With r²SCAN, we obtain for YZrSn (space group Pnma, no. 62) (spin polarization neglected) a mass density of 6.28 g/cm^3, a cohesive energy E_c of 4.94 eV/atom and a D(E_F) of 1.53 per eV per atom.